Calculations on thiophene adsorbed on clean (110) facet of W (surface cell area 1.13 nm²) with r2SCAN+rVV10 yield a closest approach of the molecule's C to any surface W atom of 2.17 Å, a closest approach of the molecule's S to any surface W atom of 2.47 Å, a maximum C–C bond extension Δr/r$_0$ in the molecule on adsorption of 8 % and an adsorbate net charge from Bader analysis of -1.09 e.